Task: estimate the DFT (r2SCAN) result for FeSn2 (Fddd) (ISPIN = 1) (remark: doubtful: it includes the strain energy of another functional's geometry).
Answer: energy relative to the ferromagnetic start 523.3 meV per Fe atom